First-principles data

| Compound | Space group | Theory | Result |
|---|---|---|---|
| trigonal TiSiC₂ | P3m1, #156 | PBE | bulk modulus B_0 179 GPa |
| trigonal GaAlPSb | P3m1, #156 | PBE | lowest zone-center optical phonon frequency (negative if imaginary) 53.25 cm^-1 |